Computed values

Q: What does DFT (LDA) give for rhombohedral Os7Ru2As6 (space group #146) (remark: doubtful: it includes the strain energy of another functional's geometry)?
A: The mixing enthalpy with respect to P-3m1 Ru3As2 and P-3m1 Os3As2 is 1.130 meV/atom.